Calculated properties

Al2 As1 In2 Sb3 in Cm, neutral As-on-Al antisite (AsAl) (site 2 of 4), 48-site supercell
functional: r2SCAN meta-GGA
average outward displacement of the defect's nearest neighbors: 0.106 Å
maximum host-atom displacement: 0.112 Å

Li1 O6 Ru1 Sr2 in Fm-3m, neutral Sr monovacancy (VSr), 40-site supercell
functional: r2SCAN meta-GGA
average outward displacement of the defect's nearest neighbors: 0.043 Å
maximum host-atom displacement: 0.076 Å

Ag1 Ca2 Pd4 Sb3 in P-4m2, neutral Pd-on-Sb antisite (PdSb) (4-fold site), 30-site supercell
functional: r2SCAN meta-GGA
average outward displacement of the defect's nearest neighbors: 0.059 Å
maximum host-atom displacement: 0.261 Å

AuAgS4 in P2/c, neutral Ag-on-Au antisite, 24-atom cell
functional: r2SCAN meta-GGA
average outward displacement of the defect's nearest neighbors: 0.040 Å
maximum host-atom displacement: 0.043 Å